First-principles data

r2SCAN+rVV10 predicts that the etch step CCl4(g) → CCl3 (on 2 Mg) + Cl (on 2 Mg), where the CCl3 is held only through its Cl, with no bond from its C to the surface (CCl4 breaking its C-Cl bond) on bare MgO(100) slab (1.41 nm² surface cell) (remark: a far lower form of the product probably exists; charges from the smooth valence density) has a total Bader charge of the gas-derived atoms in the adsorbed product state of -0.53 e.
r2SCAN+rVV10 gives the etch step H2O2(g) → H2O (near the surface, with no covalent bond to it) + O (on the site's neighbour Si and a further C), with the surface's Si-C parted (the first reaction of H2O2 near the C-Si back bond of (*Si)3CH) on 4H-SiC(000-1), with one H on each top C atom (0.98 nm² cell) (remark: on the hexagonally stacked one of this polytype's two terraces; charges from the smooth valence density) a total Bader charge of the gas-derived atoms in the adsorbed product state of -1.42 e.
r2SCAN+rVV10 gives the reaction H2Se(g) → SeH* + H* (dissociative adsorption; SeH goes to the In atom and H to the P atom) at the two atoms of one dimer (bare In and bare P) on clean InP(001)-2×4 with mixed dimers (2.77 nm² cell) (remark: charges from the smooth valence density) a combined Bader charge of the gas-phase-derived atoms at the saddle point of -0.08 e and a total Bader charge of the atoms that came from the gas, with the products adsorbed of -0.86 e.
r2SCAN+rVV10 gives the reaction PH3(g) → PH2* + H* (dissociative adsorption; PH2 goes to the Al atom and H to the N atom) at two top atoms that face each other across a trough (bare Al and bare N) on clean AlN(10-10) (1.23 nm² cell) (remark: charges from the smooth valence density) a combined Bader charge of the gas-phase-derived atoms at the saddle point of -0.09 e and a total Bader charge of the atoms that came from the gas, with the products adsorbed of -0.27 e.
r2SCAN+rVV10 predicts that the etch step HF(g) → F (on 1 Ge) + H (on 1 O) (HF splitting its H-F bond, starting over Ge and O) on clean rutile GeO<sub>2</sub>(110) surface (1.07 nm² surface cell) (remark: sensitive to the slab's thickness; charges from the smooth valence density) has a total Bader charge of the gas-derived atoms in the adsorbed product state of -0.03 e.
r2SCAN+rVV10 predicts that the etch step (*O)3SiF + HF(g) → (*O)2SiF2 + *OH (HF breaking the Si-O back bond; biaxially strained by -4%) on low-cristobalite SiO<sub>2</sub>(101) carrying 4.9 single silanol (≡Si–OH) sites per nm² (1.50 nm² surface cell) (remark: charges from the smooth valence density) has a total QTAIM charge of the gas-derived atoms at the transition state of -0.10 e and a total Bader charge of the gas-derived atoms in the adsorbed product state of -0.14 e.